Simulation summary

Task: estimate the DFT-HSE06 result for ordered In₀.₅Al₀.₅BAs₂ (Pmm2, #25) (remark: doubtful: it includes the strain energy of another functional's geometry).
Answer: energy of formation -0.01 eV per atom

Q: What does RPA@r2SCAN give for LiNi₂Si (Fm3̄m, #225)?
A: The energy of formation is -0.43 eV per atom.

Q: What does DFT-PBEsol give for NbRuP (F4̄3m, #216)?
A: The energy of formation is -0.60 eV per atom.

Q: What does rVV10 give for TaNb₆VSe₄ (I4mm, #107)?
A: The energy of formation is -0.45 eV per atom.

Q: What does DFT-HSE06 give for WRh₂Ni (I4/mmm, #139)?
A: The energy of formation is -0.21 eV per atom.

Q: What does DFT-HSE06 give for ordered Ba₂Mg₀.₅Zn₁.₅Al (Cm, #8)?
A: The energy of formation is -0.18 eV per atom.

Q: What does r2SCAN+SOC give for AgCuCdPbSe₄ (I4̄, #82) (remark: doubtful: it includes the strain energy of another functional's geometry)?
A: The energy of formation is -0.35 eV per atom.

Q: What does PET-MAD-S 1.6 (machine-learned potential) give for Rh₂ZnGa (P4/mmm, #123)?
A: The energy of formation is -0.67 eV per atom.